Calculated properties

Si(100)-(2×1) with H-Si-Si-H dimers versus OH-terminated amorphous SiO2 (4.1 groups/nm²), initial uptake of MoCl5 after the inhibitor (dimethylamino)trimethylsilane (100 Pa; a full layer wherever it stays), gas-phase precursor at a pressure of 10 Pa by transition-state theory on rev-vdW-DF2//r2SCAN+rVV10 (no better than guessing on published processes) (remark: this method missed its lab check on sticking probabilities; first steps on ideal surfaces, not a film's selectivity; one patch of a glass that a learned potential made; the slab has a lower form; this approach missed its lab check on selectivity) -> log10 of the uptake rate on H-terminated Si over that on SiO2 (250 °C) 12.4